DFT results

We ran AM05 on Pb$_{\mathrm{Sb}}$ (9-fold site) in CaCo$_6$Sb$_4$ in P$\bar{6}$m2 (substitution level 1/12) (remark: doubtful) and found that its net spin magnetization integrated over the cell is 0.001 μ_B and its maximum spin magnetic moment on a single atom is 0.002 μ_B.
We ran DFT (PBEsol) on neutral V$_{\mathrm{F}}$ (site 1 of 3) in AgCu$_4$F$_8$ in C2/m (26-atom supercell) and found that its net spin magnetization integrated over the cell is 4.999 μ_B and its maximum spin magnetic moment on a single atom is 0.650 μ_B.
We ran DFT (PBEsol) on Ga substituting for Sn in ZnSnF6 in R-3 (1 in 4) and found that its net spin magnetization integrated over the cell is 1 μ_B and its maximum spin magnetic moment on a single atom is 0.094 μ_B.
When neutral V$_{\mathrm{Ta}}$ in KLi$_6$TaO$_6$ in R$\bar{3}$m (56-atom supercell) is calculated with r2SCAN+D3(BJ), the net spin magnetization integrated over the cell is 5 μ_B and the maximum spin magnetic moment on a single atom is 0.688 μ_B.
We ran optB88-vdW on Si$_{\mathrm{Al}}$ (site 2 of 5) in Ga$_3$Al$_5$N$_7$P in P3m1 (substitution level 1/15) (remark: doubtful) and found that its net spin magnetization integrated over the cell is 0.467 μ_B and its maximum spin magnetic moment on a single atom is 0.051 μ_B.
When neutral V$_{\mathrm{Br}}$ (next to 3 Ge) in a sheet of PbGe$_2$Br$_6$ (27-atom supercell) is calculated with DFT-LDA (remark: doubtful), the net spin magnetization integrated over the cell is 0.500 μ_B and the maximum spin magnetic moment on a single atom is 0.233 μ_B.
When Mn$_{\mathrm{Zn}}$ in ZnGeO$_3$ ilmenite (substitution level 1/8) is calculated with r2SCAN meta-GGA, the net spin magnetization integrated over the cell is 5 μ_B and the maximum spin magnetic moment on a single atom is 4.293 μ_B.
When Br$_{\mathrm{O}}$ (next to 1 Ge and 2 Si) in GeSiO$_4$ in Cmmm (substitution level 1/16) is calculated with MGGAC (remark: doubtful: the run may have ended in a false, metastable or unconverged electronic or spin state), the net spin magnetization integrated over the cell is 0.007 μ_B and the maximum spin magnetic moment on a single atom is 0.008 μ_B.
We ran DFT (PBEsol) on a neutral O interstitial in Cd6SnO8 in Fm-3m (30-atom cell) (remark: doubtful) and found that its net spin magnetization integrated over the cell is 0.111 μ_B and its maximum spin magnetic moment on a single atom is 0.033 μ_B.
We ran DFT (PBEsol) on Sb$_{\mathrm{C}}$ in rhombohedral beta-CuCNS (substitution level 1/8) (remark: doubtful: the moment doesn't fit the electron count, so bands are partly filled on this k-mesh) and found that its net spin magnetization integrated over the cell is 0.850 μ_B and its maximum spin magnetic moment on a single atom is 0.299 μ_B.
We ran DFT-LDA on Ge$_{\mathrm{Te}}$ in HgTe in F$\bar{4}$3m (substitution level 1/27) (remark: doubtful) and found that its net spin magnetization integrated over the cell is 0.010 μ_B.
When Na$_{\mathrm{Ti}}$ in ilmenite-type MgTiO$_3$ (substitution level 1/8) is calculated with HLE17, the net spin magnetization integrated over the cell is 3 μ_B and the maximum spin magnetic moment on a single atom is 0.639 μ_B.
When Li$_{\mathrm{Ni}}$ in NiAl$_2$O$_4$ in I4$_1$/amd (substitution level 1/4) is calculated with HSE06 hybrid DFT, the net spin magnetization integrated over the cell is 7 μ_B and the maximum spin magnetic moment on a single atom is 2.093 μ_B.
We ran DFT (PBEsol) on Ge$_{\mathrm{Bi}}$ in Cs$_2$Sr$_2$AsBi in P4mm (substitution level 1/4) and found that its net spin magnetization integrated over the cell is 1 μ_B and its maximum spin magnetic moment on a single atom is 0.440 μ_B.
We ran DFT (PBEsol) on Fe$_{\mathrm{Co}}$ in UCoO$_4$ in Imma (substitution level 1/4) and found that its net spin magnetization integrated over the cell is 13 μ_B and its maximum spin magnetic moment on a single atom is 3.624 μ_B.
We ran r2SCAN meta-GGA on a neutral Ca vacancy (next to 2 Se and 4 Te) in Ca2SeTe in P4/mmm (32-atom cell) (remark: doubtful) and found that its net spin magnetization integrated over the cell is 0.249 μ_B and its maximum spin magnetic moment on a single atom is 0.030 μ_B.
When Pt$_{\mathrm{Ni}}$ in NiAlS$_2$ in I$\bar{4}$2d (25% Pt-doped) is calculated with LAK, the net spin magnetization integrated over the cell is 4 μ_B.
We ran DFT-LDA on neutral V$_{\mathrm{P}}$ (site 7 of 8) in GaAlP$_2$ in P3m1 (48-atom supercell) (remark: doubtful: the moment doesn't fit the electron count, so bands are partly filled on this k-mesh) and found that its net spin magnetization integrated over the cell is 0.872 μ_B and its maximum spin magnetic moment on a single atom is 0.158 μ_B.
When Mn$_{\mathrm{Cd}}$ in wurtzite CdSe (substitution level 1/18) is calculated with PBEsol+SOC, the net spin magnetization integrated over the cell is 5 μ_B, the maximum spin magnetic moment on a single atom is 4.243 μ_B and the maximum on-site orbital magnetic moment (absolute value) is 0.013 μ_B.
When neutral V$_{\mathrm{Li}}$ in RbLiWO$_4$ in I$\bar{4}$ (28-atom supercell) is calculated with r2SCAN meta-GGA, the net spin magnetization integrated over the cell is 1 μ_B and the maximum spin magnetic moment on a single atom is 0.121 μ_B.
We ran N12 on Zn$_{\mathrm{Co}}$ in Ir$_2$CoNi in I4/mmm (11.1% Zn-doped) (remark: doubtful) and found that its net spin magnetization integrated over the cell is 0.140 μ_B.
When neutral Sb$_{\mathrm{i}}$ in Ga$_5$Al$_2$As$_6$Sb in R3m (42-atom supercell) is calculated with PBEsol+D3(BJ) (remark: doubtful: the moment doesn't fit the electron count, so bands are partly filled on this k-mesh), the net spin magnetization integrated over the cell is 0.501 μ_B and the maximum spin magnetic moment on a single atom is 0.095 μ_B.
We ran TASK on neutral interstitial Li (Li_{i}) in CsFeMo2O8 in P-3, #147 (simulation box of 36 atoms) (remark: not the ground state) and found that its net spin magnetization integrated over the cell is 14 μ_B and its maximum spin magnetic moment on a single atom is 4.165 μ_B.
We ran DFT (PBEsol) on Re$_{\mathrm{Pd}}$ in Cu3Au-type Pd$_3$Sn (substitution level 1/24) (remark: doubtful: the moment doesn't fit the electron count, so bands are partly filled on this k-mesh) and found that its net spin magnetization integrated over the cell is 2.446 μ_B and its maximum spin magnetic moment on a single atom is 1.264 μ_B.